compound & space group & case & theory & result \\
\hline
ZrNiSi4 (zirconium nickel silicide) & #166 & - & GGA-PBE & electronic density of states near the Fermi level (within about 0.2 eV) 0.284 states/eV per atom \\
intermetallic RuCoSnAl & #99 & (001) plane strained biaxially by +2% & GGA-PBEsol & electronic density of states near the Fermi level (within about 0.2 eV) 0.407 states/eV per atom; spin polarization P close to the Fermi level -8.85 %; maximum local spin moment 0.431 μB; strain energy Es 11.25 meV per atom; average of the two in-plane principal stresses (tension taken as positive) 6.411 GPa \\
Ga2NAs & #156 & using the Ga2NP cell parameters & RPBE & electronic density of states near the Fermi level (within about 0.2 eV) 0.129 states/eV per atom \\
HgCdSeTe & #160 & using the HgZnSeTe cell parameters & SCAN & electronic density of states near the Fermi level (within about 0.2 eV) 0.428 states/eV per atom; mean magnitude of the group velocity on the Fermi surface 6.175 10⁵ m/s \\
TaVCSi & #160 & - & MS2 & electronic density of states near the Fermi level (within about 0.2 eV) 0.881 states/eV per atom; mean magnitude of the group velocity on the Fermi surface 3.525 10⁵ m/s \\
eta2-AlCu & - & C2/m before relaxation & DFT-LDA & electronic density of states near the Fermi level (within about 0.2 eV) 0.197 states/eV per atom \\
α-Hf & - & under 4.5 GPa & GGA-PBE & electronic density of states near the Fermi level (within about 0.2 eV) 0.779 states/eV per atom; mean magnitude of the group velocity on the Fermi surface 3.631 10⁵ m/s \\
HfZr4CN4 & R3m & +3% biaxial strain in the (0001) plane, other dimensions held & GGA-PBE & electronic density of states near the Fermi level (within about 0.2 eV) 0.325 states/eV per atom; strain energy Es 36.85 meV per atom; average of the two in-plane principal stresses (tension taken as positive) 15.26 GPa \\